| formula | system | theory | remark | result |
|---|---|---|---|---|
| an isolated pair of neutral O and Ca atoms | lowest electronic state found, spin-unrestricted | scalar-relativistic Hartree-Fock | unlike r2SCAN's | N_α − N_β at R = 0.125 Å 2; N_α − N_β at R = 0.15 Å 2; N_α − N_β at R = 0.2 Å 2; N_α − N_β at R = 0.25 Å 2; N_α − N_β at R = 0.3 Å 2; N_α − N_β at R = 0.35 Å 2 |
| clean GaAs(110) surface | C atom (bonded to 3 H and N; one of 2 alike) of intact adsorbed SiMe3(NMe2), at a coverage of 0.74/nm² | r2SCAN on r2SCAN+rVV10 geometries | - | Bader atomic charge q(C) in the electronic ground state 0.26 e; final-state Bader charge of C, including the core-hole charge -0.83 e; screening electrons gained by the adsorbate with the core hole (Bader count, which overstates charge transfer) 0.17; initial-state C 1s CLS range over like atoms (max − min) 0.09 eV |
| dissociation of adsorbed CH into adsorbed C and H atoms on Ir(111) with 7.8 preadsorbed CH per nm² | cell cross-section 1.03 nm^2 | RPBE//rev-vdW-DF2 | - | E_a from the adsorbed reactant 1.37 eV; transition-state energy relative to the separately adsorbed products 0.40 eV; difference in gas-referenced transition-state energy between the covered and clean surfaces (covered − clean) 0.90 eV |
| cation–anion codoped Pca2₁ HfO2 (Y on 12.5% of cation sites, F on 6.25% of anion sites) | no applied stress, one SQS realization with cell contents Hf28Y4O60F4 | DFT-HSE06 | not checked against measurements | one third of the trace of the optical dielectric tensor 4.23 |